Computed values

Hf3Zr3AlSn (R3) (superlattice with a 1 + 1 repeat) was studied in LDA, where its density of states within about 0.4 eV of the Fermi level equals 1.183 states/eV per atom.
Within PBEsol, FeCo3 (Pmm2) is found to have a density of states within about 0.4 eV of the Fermi level of 1.236 states/eV per atom, a spin polarisation near the Fermi level of -47.95 % and a largest spin moment on one atom of 2.474 μB.
V (Im-3m) was studied in PBEsol, where its density of states within about 0.4 eV of the Fermi level equals 1.565 states/eV per atom.
CoNiSi4 (P4/mmm) (superlattice with a 1 + 1 repeat) was studied in LDA, where its density of states within about 0.4 eV of the Fermi level equals 0.189 states/eV per atom.
Within r2SCAN, SnGe2 (Imma) is found to have a density of states within about 0.4 eV of the Fermi level of 0.088 states/eV per atom.
NbMoN2 (P-3m1) was studied in PBE, where its density of states within about 0.4 eV of the Fermi level equals 0.403 states/eV per atom.
Within r2SCAN, TiHfCN (P4/mmm) is found to have a density of states within about 0.4 eV of the Fermi level of 0.298 states/eV per atom.
Within optB86b-vdW, Ti2NbVSi3Pd (Pmmm) (2 + 2 superlattice) is found to have a density of states within about 0.4 eV of the Fermi level of 0.685 states/eV per atom.
ZrTiSiGe (Pm) was studied in r2SCAN, where its density of states within about 0.4 eV of the Fermi level equals 0.352 states/eV per atom.
Within LDA, Nb2Re (Fmmm) is found to have a density of states within about 0.4 eV of the Fermi level of 0.644 states/eV per atom.
Pd2Cu2InSnBi2 (P3m1) (superlattice with a 1 + 1 repeat) was studied in WC, where its density of states within about 0.4 eV of the Fermi level equals 0.381 states/eV per atom.
BaLaAl2Si2 (P6mm) (superlattice with a 1 + 1 repeat) was studied in AM05, where its density of states within about 0.4 eV of the Fermi level equals 0.550 states/eV per atom.
HfMoCN (P-3m1) (superlattice with a 2 + 2 repeat) was studied in PBE, where its density of states within about 0.4 eV of the Fermi level equals 0.573 states/eV per atom, its shear modulus (Hill average) equals 139.7 GPa, its Young's modulus (Hill average) equals 356.6 GPa, its elastic constant C11 equals 414.9 GPa, its elastic constant C12 equals 109.6 GPa and its elastic constant C13 equals 221.9 GPa.
Fe2CoNiB4 (Pm) (superlattice with a 1 + 1 repeat) was studied in r2SCAN (remark: doubtful), where its density of states within about 0.4 eV of the Fermi level equals 0.459 states/eV per atom, its spin polarisation near the Fermi level equals -14.04 % and its largest spin moment on one atom equals 1.795 μB.
Within r2SCAN, FeCoNi (Pmm2) (superlattice with a 1 + 1 repeat) is found to have a density of states within about 0.4 eV of the Fermi level of 0.752 states/eV per atom, a spin polarisation near the Fermi level of -65.22 % and a largest spin moment on one atom of 2.818 μB.
Nb2TiMoN4 (P-3m1) (superlattice with a 1 + 1 repeat) was studied in PW91, where its density of states within about 0.4 eV of the Fermi level equals 0.487 states/eV per atom.